{"compound": "SiBr₄/monoclinic ZrO₂(1̄11) adsorption system, bare surface", "system": "coverage 0.75 per nm², intact", "method": "r2SCAN+rVV10", "remark": "not checked against measurements; at best metastable, as a reacted form is lower in r2SCAN+rVV10", "energy of adsorption, negative when adsorption is favorable [eV]": -0.89}
{"compound": "NH2 adsorbed on AlN(10-10), with one OH on each top Al and one H on each top N", "system": "coverage 1.08 per nm², intact", "method": "r2SCAN+rVV10", "remark": "not checked against measurements; the surface is metastable, as it has a lower form", "energy of adsorption, negative when adsorption is favorable [eV]": -0.42}
{"compound": "atomic Cl adsorbed on Si-terminated NbSi2(10-12) precovered with 11.7 F per nm²", "system": "1.53 nm² cell", "method": "RPBE//rev-vdW-DF2", "remark": "the same calculation in rev-vdW-DF2 missed its lab check on clean surfaces; the surface itself rearranges; the layer rearranges into a lower form than its reference; the layer has a lower arrangement that the search missed; may include a further rebuilding of the surface", "Ead (negative = bound) [eV]": -3.20}
{"compound": "CH3CH2OH adsorbed on Mo(110) precovered with 2.3 (EtCp) per nm²", "system": "1.75 nm² cell", "method": "RPBE//rev-vdW-DF2", "remark": "the same calculation in rev-vdW-DF2 missed its lab check on clean surfaces", "Ead (negative = bound) [eV]": 0.39}
{"compound": "Hf(NMe2)4* on bare Ni(100)", "system": "coverage 1.04 per nm², intact", "method": "r2SCAN+rVV10", "remark": "this method missed its lab check", "energy of adsorption, negative when adsorption is favorable [eV]": -3.54}
{"compound": "AlI3 adsorbed on Al-terminated D023-ZrAl3(110)", "method": "r2SCAN+rVV10//rev-vdW-DF2", "remark": "the same calculation in rev-vdW-DF2 missed its lab check; some starts fell apart, so it may be short-lived", "Ead (negative = bound) [eV]": -2.60, "formation energy (reference species: Al(s), HI(g), H₂(g)) [eV]": -5.44}
{"compound": "atomic Cl adsorbed on Ni/Si-terminated NiSi(111) precovered with 1.9 (EtCp) per nm²", "system": "1.54 nm² cell", "method": "rev-vdW-DF2", "remark": "this method missed its lab check on clean surfaces", "Ead (negative = bound) [eV]": -3.93}
{"compound": "CH₃* on N(CH₃)₂-precovered Si-terminated t-WSi₂(112) (4.0 N(CH₃)₂ per nm²)", "system": "1.24 nm² cell", "method": "r2SCAN+rVV10//rev-vdW-DF2", "remark": "the same calculation in rev-vdW-DF2 missed its lab check on clean surfaces", "Ead (negative = bound) [eV]": -2.48, "ΔΔE_ads vs. clean surface (positive = weaker binding) [eV]": 0.39}
{"compound": "AlCl3 adsorbed on Al-terminated θ-CuAl2(001) precovered with 2.2 Me-amd per nm²", "system": "1.83 nm² cell, Me-amd: N,N'-dimethylacetamidinate", "method": "rev-vdW-DF2", "remark": "this method missed its lab check on clean surfaces; the layer has a lower arrangement that the search missed", "Ead (negative = bound) [eV]": -2.25}
{"compound": "Ir(EtCp)(cod) adsorbed on Ir(100)", "system": "cod: 1,5-cyclooctadiene", "method": "optB88-vdW//rev-vdW-DF2", "remark": "the same calculation in rev-vdW-DF2 missed its lab check", "Ead (negative = bound) [eV]": -1.83, "formation energy (reference species: Ir(s), CH₄(g), H₂(g)) [eV]": 13.54}
{"compound": "H₂O on Si-terminated IrSi(011) (cell axes b < a < c) pre-covered with 15.3 Si/nm²", "system": "1.57 nm² cell", "method": "optB88-vdW//rev-vdW-DF2", "remark": "the same calculation in rev-vdW-DF2 missed its lab check on clean surfaces; the surface itself rearranges; the layer is metastable", "Ead (negative = bound) [eV]": -0.47, "ΔΔE_ads vs. clean surface (positive = weaker binding) [eV]": 0.21}
{"compound": "MoBr₄ on the Si-terminated tetragonal MoSi₂(112) surface at an initial H coverage of 7.3 atoms/nm²", "system": "1.24 nm² cell", "method": "r2SCAN+rVV10//rev-vdW-DF2", "remark": "the same calculation in rev-vdW-DF2 missed its lab check on clean surfaces; the surface itself rearranges; the layer rearranges into a higher form than its reference, and a lower one may exist", "Ead (negative = bound) [eV]": -1.85}
{"compound": "AlF(ads) on Rh(100)", "method": "RPBE//rev-vdW-DF2", "remark": "the same calculation in rev-vdW-DF2 missed its lab check", "Ead (negative = bound) [eV]": -3.21, "formation energy (reference species: Al(s), HF(g), H₂(g)) [eV]": -3.15}
{"compound": "AsH3 adsorbed on hydroxylated hexagonal La2O3(0001), with 10.0 OH per nm²", "system": "coverage 0.83 per nm², intact", "method": "HSE06-D3//r2SCAN+rVV10", "remark": "not checked against measurements; one of several forms of this termination; the surface is metastable, as it has a lower form; a bond of the surface opens", "energy of adsorption, negative when adsorption is favorable [eV]": -0.52}
{"compound": "CO adsorbed on Ni-terminated δ-Ni2Si(100) (axes b < a < c) precovered with 15.3 Si per nm²", "system": "1.05 nm² cell", "method": "optB88-vdW//rev-vdW-DF2", "remark": "the same calculation in rev-vdW-DF2 missed its lab check on clean surfaces; the surface itself rearranges", "Ead (negative = bound) [eV]": -0.72, "ΔΔE_ads vs. clean surface (positive = weaker binding) [eV]": 1.06}
{"compound": "AlH(CH3)2 adsorbed on Al-terminated RuAl(100) precovered with 3.1 (Cp) per nm²", "system": "1.61 nm² cell", "method": "optB88-vdW//rev-vdW-DF2", "remark": "the same calculation in rev-vdW-DF2 missed its lab check on clean surfaces; an adsorbed state may be short-lived", "Ead (negative = bound) [eV]": -1.15}
{"compound": "AsH₃ adsorbate on monoclinic HfO₂(001) bearing 7.6 bridging F per nm² from fluorination", "system": "coverage 0.95 per nm², intact", "method": "HSE06-D3//r2SCAN+rVV10", "remark": "not checked against measurements; one of several forms of this termination; the surface is metastable, as it has a lower form", "energy of adsorption, negative when adsorption is favorable [eV]": -0.83}
{"compound": "Si-terminated HfSi(210) slab with SiHI₃ adsorbed (bulk axes b < c < a)", "method": "RPBE//rev-vdW-DF2", "remark": "the same calculation in rev-vdW-DF2 missed its lab check; an adsorbate has partly split; some starts fell apart, so it may be short-lived", "Ead (negative = bound) [eV]": -0.95, "formation energy (gas-phase references: HI, SiH₄, H₂) [eV]": -2.76}
{"compound": "TaF₅* on TaSi₂(101̄2) (Si-terminated) with 13.8 H per nm² pre-adsorbed", "system": "1.53 nm² cell", "method": "r2SCAN+rVV10//rev-vdW-DF2", "remark": "the same calculation in rev-vdW-DF2 missed its lab check on clean surfaces", "Ead (negative = bound) [eV]": -0.68}
{"compound": "SiMe3Cl adsorbed on hydroxylated tetragonal SrTiO3(001), SrO-ended, with 3.3 OH that bridge two Sr and 3.3 lattice OH per nm²", "system": "coverage 0.83 per nm², intact", "method": "r2SCAN+rVV10", "remark": "not checked against measurements; the real surface's reconstruction is left out; the surface is metastable, as it has a lower form; at best metastable, as a reacted form is lower in r2SCAN+rVV10", "energy of adsorption, negative when adsorption is favorable [eV]": -0.62}
{"compound": "CH3CH2I adsorbed on Ru(0001) precovered with 3.1 Me-amd per nm²", "system": "1.59 nm² cell, Me-amd: N,N'-dimethylacetamidinate", "method": "r2SCAN+rVV10//rev-vdW-DF2", "remark": "the same calculation in rev-vdW-DF2 missed its lab check on clean surfaces", "Ead (negative = bound) [eV]": -0.86}
{"compound": "NH₂ at the β-Si₃N₄(0001) surface with Cl and NH densities of 6.0 and 6.0 per nm²", "system": "coverage 0.67 per nm², intact", "method": "HSE06-D3//r2SCAN+rVV10", "remark": "not checked against measurements; at best metastable, as a reacted form is lower in r2SCAN+rVV10", "energy of adsorption, negative when adsorption is favorable [eV]": -0.12}
{"compound": "CoCp2 adsorbed on bare Cu(100)", "system": "coverage 0.99 per nm², intact", "method": "vdW-DF2", "remark": "the same calculation in r2SCAN+rVV10 missed its lab check", "energy of adsorption, negative when adsorption is favorable [eV]": -0.73}
{"compound": "Co(iPr-dad)2 adsorbed on Co/Si-terminated CoSi(100) precovered with 2.6 CH3 per nm²", "system": "1.56 nm² cell, iPr-dad: 1,4-diisopropyl-1,4-diazabutadiene", "method": "optB88-vdW//rev-vdW-DF2", "remark": "the same calculation in rev-vdW-DF2 missed its lab check on clean surfaces; the program warned about an electronic state", "Ead (negative = bound) [eV]": -2.02, "ΔΔE_ads vs. clean surface (positive = weaker binding) [eV]": 0.27}